Calculated properties

- CsNdS$_{2}$(11$\bar{2}$0) slab (R$\bar{3}$m, No. 166), 6.3 Å thick: r2SCAN+SOC EA 2.69 eV
- Sc$_{3}$PtGa$_{5}$ (P$\bar{6}$2m, No. 189): PET-OMat-S (machine-learned potential) (remark: without LO-TO splitting) highest optical phonon frequency at Γ 229 1/cm
- Pd$_{7}$BiAs$_{2}$ (Fmmm, No. 69), neutral palladium-on-arsenic antisite defect, 30-atom host supercell, chemical potentials taken from the elemental phases: r²SCAN energy of formation 1.86 eV
- Pt$_{5}$PdZn$_{2}$ (Pbam, No. 55): HSE density of states N(E) averaged over approximately E$_{F}$ ± 0.4 eV 0.645 states/eV per atom
- ordered FeSi$_{0.5}$Ge$_{0.5}$ (P4/mmm, No. 123): GGA-PBEsol bulk modulus B$_{0}$ 231 GPa
- ordered Hf$_{0.5}$Ti$_{1.5}$CN (R3m, No. 160): HSE density of states N(E) averaged over approximately E$_{F}$ ± 0.2 eV 0.255 states/eV per atom
- TlNO2 (P3121), (10-10) surface, 6.4 Å film: r2SCAN+rVV10 EA 3.22 eV
- CaPd$_{2}$Sb (Pnma, No. 62), barium dopant on a calcium site, 1/8 substitution: r²SCAN density of states N(E) averaged over approximately E$_{F}$ ± 0.4 eV 0.305 states/eV per atom